formula  space group  case  functional  remark  result
ordered Mg0.5Zn0.5SiO3  C2/c  -  DFT (PBEsol)  -  ΔEf -2.62 eV atom⁻¹
ordered Ba0.75Sr0.25Si2  R32  -  PBE+D3  doubtful: it includes the strain energy of another functional's geometry  ΔEf -0.36 eV atom⁻¹
ordered W0.25Mo0.75SSe  Cm  vanadium at the molybdenum position (site 3 of 3), 16.7% V doping  PBE+D3(BJ)  -  length of lattice vector a 25.16 angstrom; unit cell dimension b 3.223 angstrom; length of lattice vector c 5.573 angstrom; average distance from the dopant site to its 6 nearest neighbors 2.393 angstrom; per-atom volume change ΔV/V0 -0.924 %
AlGaZnO4  R3m  -  DFT-LDA  doubtful  hole effective mass (harmonic mean over directions) 1.233 mₑ
CaCu5-type YNi5  -  -  DFT (PBE)  -  N(E) within ~0.4 eV of EF 1.103 states/eV per atom; degree of spin polarisation around EF -38.25 %; largest local spin magnetic moment μ_spin 0.374 μB
ordered Ge0.5Si0.5O2  P2/c  (001) slab, 4.7 Å thick  vdW-DF-C09  -  IP 7.80 eV
Mg2Ge3O8  -  (100)-oriented slab, around 10 Å in thickness, indices relative to the ordered structure's axes, outermost Mg exchanged for Sn  PBE+D3(BJ)  -  E_vac − E_CBM 2.67 eV
SnIn  C2/m  -  PET-OMAD-S (machine-learned potential)  -  ΔEf -0.01 eV atom⁻¹
FeCoPtNi9  P3m1  -  EAM (force field)  -  vt (polycrystal) 2.678 km s⁻¹; Debye temperature ΘD from the average sound velocity 400.9 K
ZnScGaO4  Imma  -  DFT (PBEsol)  doubtful: it includes the strain energy of another functional's geometry  mixing enthalpy with respect to Fd-3m ZnGa2O4 and Fd-3m ZnSc2O4 33.88 meV atom⁻¹
GaAl5As6  Pmm2  neutral aluminum vacancy (site 1 of 3), supercell size: 24 atoms, reference: pure elements  SevenNet-l3i5 (machine-learned potential)  -  defect formation energy 2.61 eV
MnP-type platinum monogermanide  -  (010) slab, 5.5 Å thick  DFT (PBEsol)  -  average distance from each atom to its closest neighbor 2.458 angstrom; film thickness measured between the outermost atomic centers 3.732 angstrom; min. internuclear distance 2.435 angstrom
Sr2LaTaAs4  C2/m  -  r2SCAN meta-GGA  -  N(E) within ~0.2 eV of EF 0.150 states/eV per atom
L12 Fe3Ni  -  -  DFT (PBEsol)  -  length of lattice vector a 3.480 angstrom; mass per unit volume 8.917 g/cc; average distance from each atom to its closest neighbor 2.460 angstrom; min. internuclear distance 2.460 angstrom
TiMoN2  P-3m1  (10-10) slab, 5.0 Å thick  DFT (PBEsol)  -  N(E) within ~0.2 eV of EF 0.524 states/eV per atom
TaMoN2  P-3m1  (10-10) surface, 5.0 Å film  DFT (PBEsol)  -  work function φ 4.69 eV